Computed values

* β-Ga2O3, rhenium dopant on a gallium site, on the Ga site with 6 O neighbours at a mean 2.00 Å, net spin 2 μB at charge +2 and 3 μB at charge +1: HISS (remark: such values missed their lab check) emission width at 0 K (electron capture at charge +2) 0.60 eV